{"formula": "SiH2N(CH3)2* → N(CH3)2* + SiH2* on the Mo/Si-terminated tetragonal MoSi2(110) surface", "xc": "rev-vdW-DF2", "remark": "not checked against measurements", "reaction energy (each species adsorbed separately) [eV]": 0.01}
{"formula": "decomposition of CH2CH* to CH2* + CH* on D0₂₃-structured (I4/mmm) ZrAl3(110) with Al termination", "xc": "rev-vdW-DF2", "remark": "not checked against measurements", "reaction energy (each species adsorbed separately) [eV]": -0.46}
{"formula": "reaction H2O2* → 2 OH* on Rh(111) precovered with 1.3 hfac per nm²", "case": "1.57 nm² cell, hfac: hexafluoroacetylacetonate", "xc": "r2SCAN+rVV10//rev-vdW-DF2", "remark": "not checked against measurements; an adsorbed state may be short-lived; the slab's lower magnetic state isn't used", "reaction energy (each species adsorbed separately) [eV]": -3.05}
{"formula": "elementary step Al(N(CH3)2)2I(ads) → Al(N(CH3)2)2(ads) + I(ads) on η2-CuAl(001) with Al/Cu termination, axes ordered b < c < a", "xc": "rev-vdW-DF2", "remark": "this method puts whole depositions too far uphill", "reaction energy (each species adsorbed separately) [eV]": -0.05}
{"formula": "amorphous La2Si2O7", "case": "reaction Si-O + H2S → Si-SH + H-O of one molecule with one Si-O bond, at one 1.65 Å bond picked for a low transition state, with the attacked Si bonded to 4 O, and the leaving O to 1 Si and 2 La at angles of 96° and 108° to the bond", "xc": "rev-vdW-DF2 on r2SCAN+rVV10 geometries", "remark": "the same calculation in r2SCAN+rVV10 missed its lab check on reaction energies; a learned potential made the glass; other bonds change too; the search is unsure in glasses with a metal; the molecule falls apart with no barrier; the attacked bond doesn't fully break", "reaction energy (from the free gas and the empty glass, negative if favourable) [eV]": 0.97}
{"formula": "bond scission in CCHCHC(C)C* to give CCHCHCC* and a carbon adatom on Ir(211) with a pre-existing oxygen adlayer of 3.7 atoms per nm²", "case": "A = 1.09 nm²", "xc": "r2SCAN+rVV10//rev-vdW-DF2", "remark": "not checked against measurements", "reaction energy (each species adsorbed separately) [eV]": -0.11}
{"formula": "(OH + H)/Ge(100)-(2×1) (one pair on each dimer, every OH on the same side of the row)", "case": "etch step (*Ge)2(*GeH)Ge(OH) + HCl(g) → (*Ge)(*GeH)GeCl(OH) + *GeH (HCl breaking the Ge-Ge back bond), reactive Ge, pre-reaction bond lengths O 1.80, Ge 2.44, Ge 2.45, Ge 2.52 Å, 2.45 Å bond broken, 1.28 nm² supercell", "xc": "r2SCAN+rVV10", "remark": "not checked against measurements", "reaction energy (from the separated reactants to the product) [eV]": -0.21, "reaction energy (from the separated reactants to the product, at the best site found) [eV]": -0.30}
{"formula": "reaction Si2H6* + Cl* → SiH3SiH2* + HCl* on Si-terminated NiSi2(111) precovered with 8.7 Cl per nm²", "case": "A = 1.15 nm²", "xc": "rev-vdW-DF2", "remark": "not checked against measurements; the surface itself rearranges; the layer rearranges into a higher form than its reference, and a lower one may exist", "reaction energy (each species adsorbed separately) [eV]": 0.62}
{"formula": "Al2O3(0001) (α phase) with a fluorinated surface of 5.1 terminal and 5.1 bridging F per square nanometre", "case": "etch step *AlF2 + *O + HF(g) + HF(g) → *AlF2-F + *O-H + HF(g) (HF splitting its H-F bond over AlF2 and O, with a second HF as the proton's relay), in-plane cell area of 1.37 nm²", "xc": "r2SCAN+rVV10", "remark": "not checked against measurements; other bonds change too; the product isn't quite the equation's", "reaction energy (from the separated reactants to the separated products) [eV]": -0.45, "reaction energy (from the separated reactants to the adsorbed products, before desorption) [eV]": -1.11}
{"formula": "reaction NiCp(NO)* → Ni(Cp)* + NO* on Al-terminated NiAl(100)", "xc": "RPBE//rev-vdW-DF2", "remark": "this method puts whole depositions too far uphill; an adsorbate's ring lies on the surface, and has nearly left its metal", "reaction energy (each species adsorbed separately) [eV]": -1.86}
{"formula": "H2(a) → 2 H(a) step on a Mo5Si3(110) slab with Si termination", "xc": "RPBE//rev-vdW-DF2", "remark": "not checked against measurements", "reaction energy (each species adsorbed separately) [eV]": -0.86}
{"formula": "Si27C18O45H54 model of porous organosilicate glass (SiCOH) with two methyls for every three silicon atoms", "case": "reaction Si-O + CH3OH → Si-OCH3 + H-O of one molecule with one Si-O bond, a single typical 1.62 Å bond between the attacked Si (bound to 3 O, 1 C) and the leaving O (bound to 2 Si, bond angle 150°)", "xc": "r2SCAN+rVV10", "remark": "this method missed its lab check on reaction energies; the glass is a bond-switching model", "reaction energy (from the free gas and the empty glass, negative if favourable) [eV]": 0.10}